First-principles data

Σ27 (552)[1-10] symmetric tilt grain boundary in bcc Mo by DFT (r2SCAN) -> radius of the largest empty sphere, measured to the nearest atom center 2.10 Å
the Σ9 (221)[1-10] symmetric tilt grain boundary in CsCl-type RuAl by DFT (r2SCAN) -> radius of the largest empty sphere, measured to the nearest atom center 2.03 Å
49.1° [111] asymmetric tilt grain boundary (0 1 -1)/(-4 5 -1) in fcc Cu by DFT (r2SCAN) -> largest void radius, taken to atomic centers with no atomic radius subtracted 1.93 Å
the Σ3 (33-1)/(1 1 13)[1-10] asymmetric tilt grain boundary in fcc Al by DFT (r2SCAN) (remark: a lower structure may exist) -> radius of the largest empty sphere, measured to the nearest atom center 2.15 Å
Σ3 [1-10] asymmetric tilt grain boundary with boundary planes (77-2) and (1 1 10) in bcc Ta by DFT (r2SCAN) -> radius of the largest empty sphere, measured to the nearest atom center 2.06 Å
Σ = 33 (225) symmetric tilt boundary about the [1-10] axis in fcc Au by DFT (r2SCAN) (remark: a lower structure may exist; may depend on the cell's size) -> radius of the largest empty sphere, measured to the nearest atom center 2.25 Å
the asymmetric 43.2° grain boundary (5 -8 4)/(-10 -2 1) (Σ35) in CsCl-type NiAl by DFT (r2SCAN) (remark: may depend on the cell's size) -> largest void radius, taken to atomic centers with no atomic radius subtracted 2.09 Å
Σ19 [-111](532) symmetric tilt boundary in face-centred cubic Rh by DFT (r2SCAN) -> radius of the largest empty sphere, measured to the nearest atom center 2.19 Å
Σ19 [1-10](116) symmetric tilt boundary in face-centred cubic Ir by DFT (r2SCAN) (remark: may depend on the cell's size) -> radius of the largest empty sphere, measured to the nearest atom center 2.07 Å
the Σ3 (112)[1-10] symmetric tilt grain boundary in bcc W by DFT (r2SCAN) -> radius of the largest empty sphere, measured to the nearest atom center 1.97 Å